DFT results

| Compound | Space group | System | Method | Remark | CBM effective mass [m_0] |
|---|---|---|---|---|---|
| Sr₂TiMnO₆ | Fm3̄m, no. 225 | under biaxial strain of +2.4% in the (001) plane, other dimensions fixed | DFT (LDA) | doubtful | 0.52 |
| YSc₆InN₈ | Cmmm, no. 65 | biaxially strained by +4.5% in the (001) plane | vdW-DF-cx | doubtful: the gap is so narrow that the bands may be inverted | 0.26 |
| Sc₇InN₈ | C2/m, no. 12 | biaxially strained by +0.5% in the (010) plane | r²SCAN+D3(BJ)-ATM | doubtful | 0.31 |
| GaAl₃As₃Sb | Cm, no. 8 | +4.5% [001]/[010] shear strain | DFT (LDA) | - | 0.31 |
| Y2O2Se | P-3m1 | -1% uniaxial strain along [0001] | LAK | - | 0.68 |
| W₄SeS₇ | Cm, no. 8 | under biaxial strain of -3.6% in the (100) plane, other dimensions fixed | PBE+D3(BJ) | doubtful | 0.39 |
| cubic lithium sulfide | - | - | PBE+D3(BJ) | - | 0.39 |
| CdSn3O4 | P3m1 | - | AM05 | - | 0.44 |
| Al₃PAs₂ | P3m1, no. 156 | - | DFT (PBEsol) | - | 0.32 |
| LaLuAl₂O₆ | Imm2, no. 44 | biaxially strained by -1% in the (100) plane | DFT (PBE) | - | 0.76 |
| Bi₂SeTe₂ | - | 2D form, uniaxial strain of -1% in the sheet plane, transverse to the shortest primitive vector | DFT (r2SCAN) | - | 0.12 |
| Ga₂SeS | - | 2D form, under an in-plane biaxial strain of -1% | DFT (PBE) | - | 0.20 |
| Pb₄S₃Te | Cm, no. 8 | - | DFT (LDA) | doubtful | 0.45 |
| ScBi₂AlO₆ | R3, no. 146 | - | DFT (PBE) | - | 1.08 |
| Zn₂SnGeO₆ | R3, no. 146 | biaxially strained by +1.5% in the (101̄0) plane | DFT (PBEsol) | - | 0.19 |
| BaAl₂HfO₆ | P4/mmm, no. 123 | at p = 5 GPa | revTPSS | - | 0.51 |
| Sb₃AsSe₃ | R3m, no. 160 | under uniaxial strain of -1.2% in the [11̄00] direction | PBE+D3 | doubtful | 1.30 |
| Sn₃Ge₄Se₄Te₃ | R3m, no. 160 | - | DFT (PBEsol) | doubtful: the gap is so narrow that the bands may be inverted | 0.10 |
| MgZnCl4 | P-4m2 | - | r²SCAN+D3(BJ) | - | 0.45 |
| SnSi₃C₄ | P4̄3m, no. 215 | biaxially strained by -0.5% in the (111) plane | mBJ+SOC | - | 0.47 |
| Ba₂GaTaO₆ | P4/mmm, no. 123 | - | DFT (LDA) | doubtful | 0.41 |
| CuYOS | R3m, no. 160 | - | optB88-vdW | - | 0.32 |
| cubic zirconia | - | - | DFT (PBEsol) | - | 0.76 |
| halite (sodium chloride) | - | - | DFT (r2SCAN) | - | 0.41 |
| MgSnF₄ | Pmn2₁, no. 31 | - | rev-vdW-DF2 | doubtful | 1.84 |
| GdFeO3-type barium zirconium sulfide | - | biaxially strained by -3% in the (010) plane | DFT (PBE) | - | 0.27 |
| Ge₃Cl₈ | P2₁/c, no. 14 | under uniaxial strain of -0.8% in the [010] direction | DFT (LDA) | doubtful | 1.59 |
| Pb2SnTiO6 | Fm-3m | - | PBEsol+U | - | 0.30 |
| LiAsO3 | R-3c | - | DFT (PBEsol) | - | 0.41 |
| HgZn₃Se₂Te₂ | Pmm2, no. 25 | under uniaxial strain of +1% in the [100] direction | DFT (PBEsol) | - | 0.04 |
| GaAlO3 | R3 | +3% biaxial strain in the (0001) plane | PBE+D3 | - | 0.30 |
| InGa₂AlO₆ | R3, no. 146 | - | DFT (PBEsol) | - | 0.25 |